Formula & Case & Method & Remark & Result \\
\hline
initially bare β-Si3N4(10-10), after adsorbing 4.5 H per nm² & removal of one surface atom as NH3(g), 1.32 nm² cell & HSE06//r2SCAN+rVV10 & not checked against measurements; a rebuilt layer, which a real surface needn't reach; an upper bound & E_removal (easiest site found, any ligands from the surface) 5.18 eV \\
gas-phase dissociative ionization e⁻ + AcOnBu → CH3CH2CH2CH2O⁺ (rearranged) + CH3CO + 2 e⁻ & parent molecule: butyl acetate & CCSD(T)//ωB97X-D3(BJ) & - & thermodynamic threshold energy at 0 K 10.34 eV \\
magnesium oxide (MgO) & complex formed by a B-for-Mg substitution and a F-for-O substitution, net charge 0 e & DFT-r2SCAN & such values missed their lab check, which had only other elements & mean initial-state Mg 2p binding energy shift of 2 atoms at 2.3 Å from the defect centre, relative to the pristine crystal 0.41 eV; mean initial-state Mg 2p binding energy shift of 2 atoms at 2.5 Å from the defect centre, relative to the pristine crystal 0.06 eV; Mg 2p initial-state CLS (binding-energy scale, perfect-crystal reference) of one atom at a distance of 3.2 Å from the defect centre 0.23 eV; Mg 2p initial-state CLS (binding-energy scale, perfect-crystal reference) of one atom at a distance of 3.4 Å from the defect centre -0.06 eV; Mg 2p initial-state CLS (binding-energy scale, perfect-crystal reference) of one atom at a distance of 4.2 Å from the defect centre 0.39 eV \\
reaction Ir(hfac)(CO)2* + O* → Ir(CF3C(O)CC(CF3)O)(CO)2* + OH* on Ir(100) & hfac: hexafluoroacetylacetonate & rev-vdW-DF2 & - & length of the breaking C-H bond in the transition state 1.52 Å; H–O distance in the transition state, forming bond 1.20 Å; imaginary frequency of the transition state (magnitude, rigid slab) 1390 cm-1; net charge on the adsorbate at the saddle point (Bader partitioning) -1.31 e; ZPE(TS) − ZPE(reactant state) -0.17 eV \\
the aqueous cleavage of the Si-O bond of Si(CH3)3-OH (a cluster model of a low-k organosilicate) by OH⁻ & 3 further explicit waters, etchant at 1 mol/L, associative path & r2SCAN-D4/SMD//B3LYP-D4 & this method missed its lab check; the change with temperature is unreliable & per-bond log10 TST rate (rate in s⁻¹) for 1 M etchant at T = 80 °C 0.0 \\
SiH3Cl adsorbed on the Co/Si-terminated (100) surface of CoSi precovered with 3.2 Me-amd per nm² & 1.56 nm² cell, Me-amd: N,N'-dimethylacetamidinate & optB88-vdW//rev-vdW-DF2 & the same calculation in rev-vdW-DF2 missed its lab check on clean surfaces; the surface itself rearranges; the layer rearranges into a higher form than its reference, and a lower one may exist; it may split as it lands; the layer has a lower arrangement that the search missed & energy of adsorption (negative = exothermic) -0.66 eV \\
Ga-Zn-O in the amorphous phase (Ga:Zn at. ratio 5:1) & Ga atom (bonded to 4 O; 3.85 Å from the defect) at interstitial H (charge -1; as H on metal; nearest metals Ga at 1.6 Å, Zn at 1.9 Å, Ga at 3.0 Å, Ga at 3.2 Å and Ga at 3.2 Å) & LAK on r2SCAN geometries & such values missed their lab check; a learned potential made the glass; usually not the lowest form at this charge & C_Q(⁷¹Ga) 15.8 MHz \\
hydrolysis of the Si–H bond of the silicon cluster model Si(SiH3)3-H in water & microsolvated with 1 extra H2O, in neat H2O, adduct-free direct route & ωB97M-V/SMD//B3LYP-D4 & this method missed its lab check & ΔEel(separated reactants → reactant complex) -14.6 kJ/mol; transition-state electronic energy relative to separated reactants, Si-O bond making, Si-H scission and 2 H transfers 139.6 kJ/mol; electronic energy of the product complex relative to the isolated reactants -34.8 kJ/mol \\